compound & case & method & remark & Fermi level position above the Si0.25Ge0.75 VBM where the stable charge state changes between 0 and -1 [eV] \\
\hline
Ge dangling bond (backed by two Si and one Ge) with B in place of the Ge near the interface of SiO2 on relaxed Si0.25Ge0.75(001) & in the Si0.25Ge0.75, 1.4 Å away from interface 1 & HSE06 & one site in one model; this method missed its lab check & 0.69 \\